Simulation summary

DFT-HSE06 gives a Sn-on-Ga substitution complexed with interstitial H in GaN (charge +1, spin 1/2, about Cs symmetry, nucleus: Ga with 4 N at 1.93 to 1.95 Å, 3.27 Å from the atom with the most spin, mean of 2 alike) (remark: this charge is never the stable one) a ⁶⁹Ga quadrupole coupling constant of 8.68 MHz, an asymmetry parameter of the electric-field-gradient (EFG) tensor of 0.88, a net unpaired spin inside the atomic Voronoi polyhedron of 0.007 electrons, a s-projected spin magnetization within the atom's PAW sphere of 0.002 electrons, a local p-channel spin population (PAW-sphere projection) of 0.003 electrons and an integrated d spin density inside the atomic PAW sphere of 0.002 electrons.